DFT results

With DD-PBE0 on HSE06 geometries, we obtain for C on O's site in α-quartz SiO2 (space group P3221) (charge -1, spin 1/2, about C1 symmetry, nucleus: Si with 3 O at 1.65 to 1.66 Å and 1 C at 1.74 Å, 1.74 Å from the atom with the most spin) (remark: the isotropic part lacks core polarization) an isotropic ²⁹Si hyperfine coupling a of 49.1 MHz and an axial ²⁹Si hyperfine coupling b (A∥ = a + 2b) of -3.75 MHz.

With PBEsol on HSE06 geometries, we obtain for a tungsten-for-silicon substitution (WSi) in 4H-silicon carbide (4H polytype, charge +1, spin 1/2, on the quasi-cubic site of Si, about Cs symmetry, nucleus: Si with 4 C at 1.87 to 1.91 Å, 3.06 Å from the atom with the most spin, mean of 2 alike) (remark: the isotropic part lacks core polarization) an isotropic ²⁹Si hyperfine coupling a of -19.2 MHz and an axial ²⁹Si hyperfine coupling b (A∥ = a + 2b) of -0.87 MHz.